Computed values

2H-MoSe2 (P6_3/mmc), O interstitial; HSE06 (remark: this charge state isn't settled); nearest-neighbour O–Mo distance, charge state -2: 1.98 Å